CuCo2Se3 in #160 was studied in r²SCAN+rVV10, where its heat of formation equals -0.2 eV atom⁻¹. SrMnSiO5 in #194 was studied in r²SCAN+U, where its heat of formation equals -2.7 eV atom⁻¹. Within r²SCAN+U, Mo4TcO14 in #156 is found to have a heat of formation of -1.8 eV atom⁻¹. Mo5N6 in #193 was studied in DFT (r2SCAN), where its heat of formation equals -0.5 eV atom⁻¹. Within DFT (r2SCAN), Sc3Co2Pd4Sn3 in I4/mmm is found to have a heat of formation of -0.7 eV atom⁻¹. SrLa2NiTe5 in #1 was studied in DFT (r2SCAN), where its heat of formation equals -1.4 eV atom⁻¹. Within r²SCAN+U, BiWO4 in P2/c is found to have a heat of formation of -1.8 eV atom⁻¹. BaNi3Se4 in #8 was studied in DFT (r2SCAN), where its heat of formation equals -0.8 eV atom⁻¹.